compound & space group & system & functional & result \\
\hline
BiAgBaS₃ & No. 11 & - & PBEsol & shear modulus (Hill average) 24.82 GPa; Young's modulus (Hill average) 63.48 GPa; Poisson's ratio (Hill average) 0.279; longitudinal speed of sound in a polycrystal 3.673 km/s; transverse speed of sound in a polycrystal 2.033 km/s \\
Ce2N2Se & P-3m1 & (11-20) surface, 3.9 Å film & HSE06 & electron affinity 2.5 eV \\